Computed values

AM05 gives HgGeS [Cmcm] (remark: doubtful: it includes the strain energy of another functional's geometry) an E_form of -0.09 eV per atom.

SevenNet-l3i5 (machine-learned potential) gives ordered Sn₀.₅Ge₀.₂₅Si₀.₂₅P [I4̄, No. 82] (remark: doubtful: it relaxed to a cell whose proportions differ from the given one's by over 8%) an E_form of 0.04 eV per atom.

WC gives Sc4AsS4 [I4/m] (remark: doubtful: it includes the strain energy of another functional's geometry) an E_form of -1.93 eV per atom.

PET-OMat-S (machine-learned potential) gives Ti₄Fe₂IrRh [P4/mmm, No. 123] an E_form of -0.61 eV per atom.

HSE06 predicts that Ba2AsH [P4/nmm] has an E_form of -1.01 eV per atom.

GAM predicts that Au₂NiSn [P4/mmm, No. 123] has an E_form of -0.06 eV per atom.

MS1 predicts that La₂STeH₂ [P3̄m1, No. 164] has an E_form of -1.55 eV per atom.

SevenNet-0 (machine-learned potential) predicts that SrBa₂As₂ [P3̄m1, No. 164] has an E_form of -1.07 eV per atom.

PBEsol gives W₅Se₈ [C2/m, No. 12] an E_form of -0.29 eV per atom.

RPA@r2SCAN gives AgBiTe₂ [R3̄m, No. 166] (relaxed from R3̄m) an E_form of -0.15 eV per atom.

SevenNet-0+D3(BJ) (machine-learned potential) gives C₁₀H₆F₆N₂O₂ [P1̄, No. 2] an E_form of -0.74 eV per atom.

HSE06 predicts that TiVS₂Se₂ [P6̄m2, No. 187] (remark: doubtful: it includes the strain energy of another functional's geometry) has an E_form of -1.03 eV per atom.